Computed values

Q: What does SevenNet-l3i5 (machine-learned potential) give for La5P4As (No. 71)?
A: The bulk modulus is 72 GPa.

Task: estimate the HSE03 result for the (11-20) surface of IrCo2Ni (P-6m2) (7.8 Å film).
Answer: density of states within about 0.2 eV of the Fermi level 0.293 states/eV per atom, spin polarisation near the Fermi level -8.09 % and largest spin moment on one atom 2.258 μB

Q: What does r2SCAN meta-GGA give for Ti2Al5 (No. 139)?
A: The lattice constant a is 2.830 Å and the lattice constant c is 28.29 Å.

Task: estimate the MACE-MPA-0 (machine-learned potential) result for a neutral Pt-on-Ge antisite in CaPt4Ge2 (P42/mnm) (28-atom cell, from the pure elements).
Answer: defect formation energy 1.32 eV

Q: What does r2SCAN meta-GGA give for Cd substituting for Pt in A15 V3Pt (Pm-3n) (1 in 8)?
A: The lattice constant a is 4.798 Å, the mean distance from the doped site to its 12 nearest neighbours is 2.732 Å and the change in volume per atom is 0.929 %.

Task: estimate the PET-OMAD-S (machine-learned potential) result for SrLa2Al2Ge4 (Cm).
Answer: shear modulus (Hill average) 27.48 GPa, Young's modulus (Hill average) 71.93 GPa, highest zone-centre vibration of the computed cell 305.4 cm⁻¹, energy of mixing from Sr3Al2Ge4 and La3Al2Ge4 in the C2/m structure 12.10 meV/atom, Poisson's ratio (Hill average) 0.309 and longitudinal speed of sound in a polycrystal 4.160 km/s

Q: What does HSE06 hybrid DFT give for a neutral Cr vacancy in YCrO4F (No. 12) (28-atom supercell, elemental reference states) (remark: doubtful)?
A: The defect formation energy is 9.17 eV.

Task: estimate the optB88-vdW result for a substitutional Ga impurity at the Si site in Al5Si (No. 157) (1 in every 12 substituted).
Answer: density of states within about 0.4 eV of the Fermi level 0.433 states/eV per atom

Q: What does HLE17 give for a substitutional Br impurity at the Te site (next to 1 In and 2 Sb) in a sheet of BiInSb2Te6 (1 in every 12 substituted) (remark: doubtful)?
A: The work function is 5.48 eV.

Task: estimate the SG4 result for the (001) surface of Zr2IrZn (P21/m) (12.2 Å film).
Answer: work function 3.04 eV

Task: estimate the HSE06 hybrid DFT result for Cd5S3Te2 (No. 44).
Answer: energy of formation -0.65 eV/atom

Q: What does r2SCAN meta-GGA give for the Pb5S4Se(001) surface (No. 87) (11.9 Å slab)?
A: The electron affinity is 2.93 eV.

Q: What does HSE06 hybrid DFT give for a neutral Cu vacancy in CuIrGeS4 (No. 74) (28-atom supercell, elemental reference states) (remark: doubtful: it includes the strain energy of another functional's geometry)?
A: The defect formation energy is 1.75 eV.

Task: estimate the r2SCAN meta-GGA result for Ba2IrMnO6 (Fm-3m).
Answer: largest spin moment on one atom 3.469 μB

Task: estimate the HSE06 hybrid DFT result for a neutral La vacancy (next to 2 Ir) in La5IrGa2 (No. 55) (32-site supercell).
Answer: density of states within about 0.4 eV of the Fermi level 0.754 states/eV per atom

Task: estimate the HSE06 hybrid DFT result for Ti3Rh2Pd (No. 123).
Answer: density of states within about 0.2 eV of the Fermi level 0.976 states/eV per atom

Q: What does r²SCAN+SOC give for the Ta4NbC4(001) surface (No. 87) (8.9 Å slab) (remark: doubtful)?
A: The density of states within about 0.2 eV of the Fermi level is 0.369 states/eV per atom.

Q: What does DFT (PBEsol) give for Ca4IrCu (No. 15)?
A: The bulk modulus is 34 GPa.

Task: estimate the GAM result for Mg4AgAu5InHg (P2/m).
Answer: calculated band gap 0.00 eV

Task: estimate the MEAM (force field) result for the Mn2Fe(001) surface (No. 12) (11.2 Å slab).
Answer: surface energy 1.84 J/m2

Task: estimate the r2SCAN meta-GGA result for SrCrMn2F8 (No. 65) (remark: not the ground state; doubtful).
Answer: hole mass (harmonic mean over directions) 3.388 m_e

Q: What does optB86b-vdW give for a neutral N interstitial in VIr7 (Fm-3m) (32-atom cell)?
A: The density of states within about 0.4 eV of the Fermi level is 0.780 states/eV per atom.

Q: What does HSE06+D3 give for a sheet of AsSeCl (P21/m) (2 layers)?
A: The ionization energy is 6.44 eV.

Q: What does DD-PBE0 give for Y2ZnMnO6 (C2/m)?
A: The calculated widest gap near the Fermi level is 3.603 eV, the calculated gap between filled and empty levels is 3.603 eV and the largest spin moment on one atom is 2.655 μB.